Calculated properties

Within DFT (r2SCAN), Sc3Ni8Au (R3m) is found to have a formation enthalpy of -0.46 eV/atom.
Within r2SCAN+rVV10, AgSnTeSe4 (Imma) is found to have a formation enthalpy of -0.14 eV/atom.
Within DFT (r2SCAN), Eu2(AsO4)(CO3) (P-1) is found to have a formation enthalpy of -2.41 eV/atom.
Within DFT (r2SCAN), TiMnIrSi (F-43m) is found to have a formation enthalpy of -0.74 eV/atom.